First-principles data

When one impact of a neutral 5 eV F atom on bare W(110) surface (at normal incidence, lateral offsets 0.87 Å from W at the top and 0.84 Å from W 2.1 Å down from the top, surface at 0 K) is calculated with r2SCAN molecular dynamics (remark: not checked against measurements; one trajectory, not a mean), the kinetic energy of the reflected F is 1.90 eV, the share of its energy that the reflected F keeps is 38.1 %, the exit angle of the reflected F (from the normal) is 39 degrees and the scattering angle of the reflected F (from its incident direction) is 141 degrees.